Computed values

formula & symmetry & system & functional & remark & result \\
\hline
diamond cubic Si & Fd-3m & substitutional Ge complexed with substitutional N (GeSi–NSi), charge 0, spin 1/2, about C3v symmetry, nucleus: Si with 4 Si at 2.34 to 2.36 Å, 3.84 Å from the atom with the most spin, mean of 6 alike & PBEsol on HSE06 geometries & sensitive to the k-mesh & spin-up minus spin-down electron count in the atom's Voronoi cell 0.004 electrons \\
β-Si3N4 & P6_3/m & P-on-Si substitution complexed with a P-on-Si substitution (PSi–PSi), charge -1, spin 1/2, about C1 symmetry, nucleus: Si with 4 N at 1.73 to 1.76 Å, 2.99 Å from the atom with the most spin & DFT-HSE06 & this charge is never the stable one & spin-up minus spin-down electron count in the atom's Voronoi cell 0.007 electrons; s-orbital spin population in the atom's PAW sphere 0.004 electrons; p contribution to the site's PAW-sphere spin magnetisation 0.003 electrons; integrated d spin density inside the atomic PAW sphere 0.001 electrons \\
alpha-quartz SiO2 & - & Al-on-Si substitution complexed with Cu in an interstitial position (Al(Si)–Cu(i)), charge +1, spin 1/2, about C1 symmetry, nucleus: Cu with 3 O at 1.86 to 1.99 Å, part of the defect and with the most spin & PBEsol on HSE06 geometries & - & spin-up minus spin-down electron count in the atom's Voronoi cell 0.602 electrons \\
anatase TiO2 & - & Cu-on-Ti substitution (CuTi), charge 0, spin 3/2, about C2v symmetry, nucleus: Ti with 6 O at 1.81 to 2.10 Å, 3.15 Å from the atom with the most spin, mean of 2 alike & DFT-HSE06 & a lower, rearranged state exists & spin-up minus spin-down electron count in the atom's Voronoi cell -0.022 electrons; s-orbital spin population in the atom's PAW sphere -0.002 electrons; p contribution to the site's PAW-sphere spin magnetisation -0.003 electrons; integrated d spin density inside the atomic PAW sphere -0.021 electrons \\
Si2N2O & Cmc2_1 & C-on-N substitution (CN), charge 0, spin 1/2, about C1 symmetry, nucleus: Si with 1 O at 1.63 Å, 2 N at 1.72 to 1.73 Å and 1 C at 1.80 Å, 1.8 Å from the atom with the most spin, mean of 2 alike & r²SCAN on HSE06 geometries & - & spin-up minus spin-down electron count in the atom's Voronoi cell 0.012 electrons \\
zinc-blende SiGe & F-43m & interstitial Si, an ordered alloy, charge +1, spin 1/2, about C1 symmetry, nucleus: Si with 5 Ge at 2.37 to 2.69 Å, 4.88 Å from the atom with the most spin & r²SCAN on HSE06 geometries & this charge is never the stable one; sensitive to the k-mesh & spin-up minus spin-down electron count in the atom's Voronoi cell 0.040 electrons \\
monoclinic HfO2 & P21/c & Mo on Hf's site, charge -1, spin 3/2, about C1 symmetry, nucleus: Mo with 6 O at 2.02 to 2.24 Å, part of the defect and with the most spin & DD-PBE0 on HSE06 geometries & - & spin-up minus spin-down electron count in the atom's Voronoi cell 2.433 electrons \\
4H-SiC & - & Y-on-Si substitution (YSi), 4H polytype, charge 0, spin 1/2, on the quasi-cubic site of Si, about Cs symmetry, nucleus: Y with 5 C at 2.20 to 2.91 Å, part of the defect, 2.23 Å from the atom with the most spin & PBEsol on HSE06 geometries & - & spin-up minus spin-down electron count in the atom's Voronoi cell 0.087 electrons \\
α-Al2O3 & R-3c & La-on-Al substitution (LaAl), charge +1, spin 1/2, about C1 symmetry, nucleus: La with 10 O at 2.14 to 3.05 Å, part of the defect, 4.12 Å from the atom with the most spin & DFT-HSE06 & - & spin-up minus spin-down electron count in the atom's Voronoi cell 0.030 electrons; s-orbital spin population in the atom's PAW sphere 0.003 electrons; p contribution to the site's PAW-sphere spin magnetisation 0.020 electrons; integrated d spin density inside the atomic PAW sphere 0.008 electrons; f-orbital spin population in the atom's PAW sphere 0.002 electrons \\
rutile SnO2 & - & Ga-on-Sn substitution (GaSn), charge 0, spin 1/2, about C2v symmetry, nucleus: Sn with 6 O at 2.02 to 2.19 Å, 2.19 Å from the atom with the most spin, mean of 2 alike & DFT-HSE06 & - & spin-up minus spin-down electron count in the atom's Voronoi cell -0.006 electrons; s-orbital spin population in the atom's PAW sphere -0.003 electrons; p contribution to the site's PAW-sphere spin magnetisation -0.006 electrons; integrated d spin density inside the atomic PAW sphere -0.003 electrons; f-orbital spin population in the atom's PAW sphere 0.001 electrons \\
zinc blende GaP & F-43m & H in an interstitial position (H(i)), charge 0, spin 1/2, about C3v symmetry, nucleus: P with 4 Ga at 2.36 to 2.37 Å, 2.37 Å from the atom with the most spin, mean of 3 alike & PBEsol on HSE06 geometries & this charge is never the stable one & spin-up minus spin-down electron count in the atom's Voronoi cell 0.042 electrons \\